Simulation summary

Formula; Space group; Case; Theory; Remark; Result
clean In2O3(111) (bixbyite, space group Ia-3); -; "Cl atom (in Cl3Ti; bonded to Ti, and to In of the surface) of reacted TiCl4 (split into Cl3Ti (on In and O) and Cl (on In)), surface coverage 0.56 nm⁻²"; r2SCAN on r2SCAN+rVV10 geometries; other products may be lower; "net Bader charge of the chlorine atom in the ground state -0.64 e; Bader charge on Cl in the core-hole state, including the charge of the hole 0.04 e; Bader electron gain ΔN of the adsorbate in response to core ionization (overestimates the transferred charge) 0.28"
the reaction Ti(CH3)2Cp2* → Ti(CH2)(CH3)Cp2* + H* on Si-terminated C54-TiSi2(111) precovered with 8.8 Cl per nm²; -; 1.82 nm² cell; optB88-vdW//rev-vdW-DF2; "the same calculation in rev-vdW-DF2 missed its lab check on clean surfaces' barriers; the barrier may be far too high, as the path may not begin at the reactant's lowest pose; the surface itself rearranges; counts from the reactant's rearranged layer; the top may be too high, as its layer is in a higher form than the reactant's; may include a further rebuilding of the surface; only an estimate, as no saddle converged"; transition-state energy relative to the gas-phase reactant 2.09 eV
regular Si atom (as a self-trapping site) near the interface of SiO2 on Si(001) (model 4); -; a-SiO2 side, 1.9 Å from interface 1, site with 4 O nearest neighbors; HSE06 hybrid DFT; one site in one model; total spin magnetization in charge state 0 0.00 μB
gas-phase abstraction Ir(EtCp)(CO)2 + OH → Ir(cyclo[C(CH2CH2)CHCHCHCH])(CO)2 + H2O; -; -; ωB97X-D3(BJ); -; "Hirshfeld charge of Ir in the first product 0.04 e; length of the new oxygen–hydrogen bond in the second reaction product 0.96 angstrom; MBO of the newly formed O–H bond in product 2 1.00; Hirshfeld charge at the O center of the second product -0.33 e"
CH3CH(CH3)O adsorbed on the Pt(111) surface; -; -; r2SCAN+rVV10//rev-vdW-DF2; the same calculation in rev-vdW-DF2 missed its lab check; formation energy relative to CH4(g), H2O(g) and H2(g) 2.16 eV
MoP; P-6m2; free-standing 0.65 nm thick (11-20) film, 4 atomic layers, with 5.6 O atoms/nm² adsorbed in an ordered layer on the top face; r2SCAN meta-GGA; "a lower magnetic state may have been missed; magnetic here, unlike the bulk, perhaps spuriously; functionals differ widely on its moments; another spin state competes"; "max. site magnetic moment 0.19 μB; min. on-site moment μ_min (negative if antiparallel to μ_max) -0.02 μB; net total of the atom-resolved magnetic moments (9-atom cell) 0.25 μB"
reaction Al(hfac)* → Al* + hfac* on Cu(111); -; hfac: hexafluoroacetylacetonate; optB88-vdW//rev-vdW-DF2; this method puts whole depositions too far uphill; ΔE_rxn (species adsorbed separately) 2.09 eV
m-zirconia; -; Ta_Zr–Ca_Zr center, charge -2, spin 1/2, about C1 symmetry, nucleus: Zr with 7 O at 2.06 to 2.27 Å, 3.43 Å from the atom with the most spin; HSE06 hybrid DFT; "hardly checked against measurements for such a metal; the isotropic part lacks core polarization"; anisotropic component (A∥ − A_iso)/2 of the ⁹¹Zr hyperfine tensor 0.50 MHz
amorphous In-Ga oxide (In:Ga = 2:1); -; "O atom (bonded to 2 In and 1 Ga; 3.87 Å from the defect) at an O vacancy (charge 0; the missing O was bonded to 2 In and 1 Ga; nearest metals In at 1.9 Å, In at 2.1 Å, Ga at 2.2 Å, In at 3.6 Å and In at 3.6 Å)"; LAK on r2SCAN geometries; "such values missed their lab check; a learned potential made the glass; it may ionize in a larger cell"; ¹⁷O quadrupolar coupling constant C_Q 3.39 MHz
initially bare Al(111), then modified (added Cl: 4.8 per nm²); -; recoil ejection of AlCl from the surface, kick along the outward normal to the group fragment of 1 Al and 1 Cl as a whole with ligands that it shared with its neighbours, which has 9 Al-Al and 1 Cl-Al bonds to the surface and whose Al lies 5.60 Å below the highest atom, 0.83 nm² cell at 0 K; r2SCAN meta-GGA; this method missed its lab check on differences between elements' cohesive energies; frozen-atom removal energy (to take neutral fragment of 1 Al and 1 Cl far away with every atom frozen) 5.09 eV
reaction SiH4* → SiH3* + H* on Si-terminated MnP-type RhSi(011) (axes b < a < c) precovered with 4.4 PF3 per nm²; -; periodic surface cell of 1.58 square nanometres; RPBE//rev-vdW-DF2; "not checked against measurements; an adsorbed state may be short-lived; it may split as it lands"; ΔE_rxn (species adsorbed separately) 0.28 eV
aqueous conversion of [Hf(H2P2O7)(OH)2(H2O)4] (pentagonal bipyramidal, singlet, ligand bound by 1 phosphoryl O, protonated at phosphoryl O ×2) to [Hf(H2P2O7)(OH)2(H2O)4] (square antiprismatic, singlet, ligand bound by 2 phosphoryl O, protonated at phosphoryl O ×2); -; ligand, in any protonation state: pyrophosphate; ωB97M-V/SMD//B3LYP-D4 with 12 explicit outer waters and a learned potential's vibrations; "not checked against measurements; unsure by about 10 kJ/mol"; standard Gibbs free energy change at 25 °C 38.0 kJ mol⁻¹
GB diffusion of F in bcc Mo (along the Σ5(210)[001] STGB); -; -; RPBE; the same calculation in r2SCAN missed its lab check; "Q ∥ [001] (incl. any defect formation) 0.56 eV; Q ∥ [1-20] (incl. any defect formation) 1.80 eV; activation energy in the easiest direction minus the bulk value -0.15 eV; ΔQ + E_seg for the direction of lowest activation energy, with ΔQ = Qgb − Q_bulk -2.61 eV"
Y,Ta-codoped polar orthorhombic HfO2 (Pca2₁) with 6.25% Y and 6.25% Ta on the cation sites; -; lattice-matched to the polar phase's (001) plane under 0% biaxial strain, own minimum-energy orientation, cation disorder from a single Hf28Y2Ta2O64 SQS; HSE06 on r2SCAN+rVV10 geometries; not checked against measurements; "top of the occupied states relative to that of the polar orthorhombic Pca2_1 film, anion-aligned 0.00 eV; conduction band edge relative to that of the polar Pca21 film, with levels aligned at the anions 0.00 eV"
(2×1) reconstruction of clean Si(001); -; band of the scissor of NH2 bonded to Ge (one mode per cell) at the reacting site after the step NH3(g) → NH2* + H* (at neighbouring atoms of two dimers in one row (bare Ge and bare Ge)), slab model with a cell area of 2.4 nm²; rev-vdW-DF2; the product may have lower forms; harmonic normal-mode frequency 1511 cm-1
amorphous indium gallium oxide with an atomic In:Ga ratio of 1:1; -; "Ga atom (bonded to 4 O; 3.04 Å from the defect) at an O vacancy holding one H (charge -1; as H on metal; the missing O was bonded to 1 In and 3 Ga; nearest metals In at 1.5 Å, Ga at 1.7 Å, Ga at 2.1 Å, Ga at 2.7 Å and Ga at 3.0 Å)"; HSE06 on r2SCAN geometries; "such values missed their lab check; a learned potential made the glass; metals trap two of the electrons, and in HSE06 such forms are almost never as stable as charge +1; includes a lasting rearrangement of the glass"; gallium-71 quadrupolar coupling C_Q 14.9 MHz
monoclinic BiSbTe3; P2/m, No. 10; Mo_Sb, alloy with ordered site occupancies; DD-RSH-CAM; this method missed its lab check; stable dopant charge state q (the only one) 0.00 e
cubic ordered Mg0.125Zn0.875Se; F-43m, No. 216; I_Se, ordered alloy, 16e, Zn×4 at 2.47 Å on average; HSE06 + a hydrogenic model with r2SCAN's band mass; "the host's gap may be too narrow; this method missed its lab check"; "(+/0) defect level above the top of the valence band 2.47 eV; (+/0) defect level below the bottom of the conduction band 0.02 eV"
Si dangling bond (backed by three Si) with N in place of the Si near the interface of SiO2 on Si0.75Ge0.25(001) strained to Si; -; d_int = 0.8 Å (in Si0.75Ge0.25, from interface #2); HSE06 hybrid DFT; "one site in one model; one charge is only metastable; this method missed its lab check"; "trap energy ET − EV for the 0/-1 transition, with respect to the Si0.75Ge0.25 valence band 1.09 eV; trap energy ET − EV for the -1/-2 transition, with respect to the Si0.75Ge0.25 valence band 1.44 eV"
H2O2 on the fluorinated (111) surface of bixbyite Y2O3 carrying 3.1 bridging F atoms per nm²; -; coverage 0.52 per nm², reacted: split into O2H (on Y) and H (on O), 1 O-H bond opened; ωB97M-V//r2SCAN+rVV10; "not checked against measurements; other products may be lower"; reactive adsorption energy E_ads vs. gas-phase adsorbate (more negative = stronger binding) -2.29 eV
a bilayer of GaSe-type Ga2SSe (S-Ga-Ga-Se from the bottom) on GaSe midway between AbbA BaaB and AbbA CbbC stacking; -; sites lettered from the bottom, anions in capitals, strained to a common lattice; rev-vdW-DF2; not checked against measurements; electrostatic potential step Δφ across the slab (vacuum above minus below) 248.1 mV
amorphous gallium zinc oxide with an atomic Ga:Zn ratio of 5:1; -; "Ga atom (bonded to 5 O; 2.66 Å from the defect) at interstitial H (charge +1; as a hydroxyl; nearest metals Ga at 2.3 Å, Ga at 2.4 Å, Ga at 2.7 Å, Ga at 2.9 Å and Ga at 3.1 Å)"; LAK on r2SCAN geometries; "such values missed their lab check; a learned potential made the glass"; gallium-71 quadrupolar coupling C_Q -22.8 MHz
parallel bilayer of Sb2Te3 in AbCaB AbCaB stacking; -; stacking listed bottom to top, anions in uppercase; rev-vdW-DF2; not checked against measurements; "ω_shear (rigid layers) 10.0 cm-1; layer-breathing phonon frequency with the layers treated as rigid 21.0 cm-1"
β-Ga2O3; C2/m; Si on Ga's site next to a vacancy of Ga, charge -2, at a 4-fold site of Ga, Ci but nearly C2h symmetry; RPBE at r2SCAN's lattice; -; average distance between the defect Si atom and 2 neighboring O atoms 1.766 angstrom
reaction Co(iPr-dad)2* → Co(iPr-dad)* + iPr-dad* on Si-terminated CoSi2(111) precovered with 16.1 Si per nm²; -; 1.49 nm² cell, iPr-dad: 1,4-diisopropyl-1,4-diazabutadiene; harmonic transition-state theory on r2SCAN+rVV10//rev-vdW-DF2; "the same calculation in rev-vdW-DF2 missed its lab check on clean surfaces' barriers; the surface itself rearranges; only an estimate, as no saddle converged; may be too fast, as any rise to the separated fragments isn't counted"; "log10 of the forward rate coefficient in s⁻¹ at 200 °C -5.1; log10 of the forward rate coefficient in s⁻¹ at 300 °C -2.0; log10 of the forward rate coefficient in s⁻¹ at 400 °C 0.1; reactive sticking coefficient at 300 °C (log10) -8.6"
gaseous MoS2; -; name: molybdenum disulfide; binary-encounter-Bethe (BEB) theory on G0W0 levels//ωB97X-D3(BJ); not checked against measurements; "maximum total ionisation cross section by electron impact 14.2 Å²; electron energy at the peak of the ionisation cross section 59 eV"
sapphire (alumina); -; F_O–Ca_Al center, most stable geometry for each charge state; DD-r2SCAN; not checked against measurements; "(+/0) defect level above the top of the valence band 1.60 eV; linear pressure coefficient of ε(+1/0) − E_VBM -4 meV/GPa; pressure dependence of the (+1/0) level depth below EC, d(EC − ET)/dP 54 meV/GPa"
hexagonal AlN (aluminum nitride); P63mc, No. 186; wurtzite, uniaxial compression along [2-1-10], all other stress components relaxed; r2SCAN meta-GGA; past the first instability in r2SCAN; length of the most stretched Al–N bond at 14% compressive strain 1.860 angstrom
alpha-quartz SiO2; P3221; Hf on Si's site next to Sn on Si's site, charge +1, spin 1/2, about C1 symmetry, nucleus: Si with 4 O at 1.59 to 1.63 Å, 3.71 Å from the atom with the most spin, mean of 2 alike; r2SCAN on HSE06 geometries; -; Voronoi atomic spin population ρ 0.000 electrons
Si–H oxidation in SiH(SiH3)2–H (Si cluster model) by H2O2(aq); -; reactants plus 4 explicit H2O, etchant conc. 1 M, multistep oxidative route; r2SCAN-D4/SMD//B3LYP-D4; this method missed its lab check; "Δ‡G at 25 °C (greatest increase from the reactants or any preceding local minimum) 100.9 kJ mol⁻¹; log10 of the pseudo-first-order Eyring rate constant per bond in s⁻¹ at 25 °C and 1 mol/L etchant -4.9"
amorphous Ga-Zn oxide (Ga:Zn = 2:1); -; "O atom (neighbours Ga at 1.84 Å (which has 4 O), Ga at 1.87 Å (5 O), Zn at 2.08 Å (4 O), Zn at 2.17 Å (5 O); 2.47 Å from the defect) at an O vacancy (charge +2; the missing O was bonded to 3 Ga; nearest metals Ga at 2.4 Å, Ga at 2.5 Å, Ga at 2.6 Å, Ga at 2.8 Å and Zn at 3.0 Å), 1 eV broadening, energy scale calibrated to ZnO's measured peak"; r2SCAN with a full core hole; "not checked against measurements; a learned potential made the glass; includes a lasting rearrangement of the glass"; "O K-edge XANES peak height (absolute cross section, peak 1 of 2) 1.27 Mb; O K-edge absorption cross section at the 2nd of 2 peaks 0.97 Mb"
bare diamond(001) (2×1) surface; -; neutral Sn atom on C's site, 1.01 nm² simulation cell; rev-vdW-DF2//r2SCAN+rVV10; "r2SCAN+rVV10 missed its lab check; includes a rearrangement of the surface; its electronic state is in doubt; other bonds change too"; segregation energy from layer 9 to layer 2, negative if favorable -9.87 eV